DFT results

* amorphous SiO2 with 2.1 OSiMe3 and 2.1 OH per nm², etch step (*O)3Si(OSi(CH3)3) + H2O(g) → (*O)3Si(OH) + Si(CH3)3(OH)(g) (H2O replacing OSi(CH3)3), at the Si that starts bonded to O at 1.59, O at 1.61, O at 1.65 and O at 1.65 Å, whose 1.59 Å bond breaks, 1.45 nm² cell: transition-state theory on r2SCAN+rVV10 (remark: this method missed its lab check on barriers; one patch of a glass that a learned potential made; one site of one small amorphous model) log10 of the rate of crossing the barrier in s⁻¹ (from the gas at 1 Torr, per free site, 25 °C) -11.7, log10 of the rate of crossing the barrier in s⁻¹ (from the gas at 1 Torr, per free site, 250 °C) -5.9, log10 of the rate of crossing the barrier in s⁻¹ (from the gas at 1 Torr, per free site, 600 °C) -2.7, log10 of the rate constant of crossing the barrier in s⁻¹ (from the adsorbed state, 25 °C) -7.9, log10 of the rate constant of crossing the barrier in s⁻¹ (from the adsorbed state, 250 °C) 0.4, log10 of the rate constant of crossing the barrier in s⁻¹ (from the adsorbed state, 600 °C) 4.8
* Si(110) with H termination away from the reaction site, reaction SiH3CH3(g) → SiH2CH3* + H* (dissociative adsorption) at two top atoms that face each other across a trough (bare Si and bare Si), surface cell area 1.25 nm²: transition-state theory on RPBE//r2SCAN+rVV10 (remark: r2SCAN+rVV10 missed its lab check on barriers) log10 of the rate of crossing the barrier in s⁻¹ (from the gas at 1 Torr, per free site, 400 °C) -0.8, log10 of the rate of crossing the barrier in s⁻¹ (from the gas at 1 Torr, per free site, 600 °C) -0.2, log10 of the rate of crossing the barrier in s⁻¹ (from the gas at 1 Torr, per free site, 800 °C) 0.2, log10 of the rate of crossing the barrier in s⁻¹ (from the gas at 1 Torr, per free site, 1000 °C) 0.6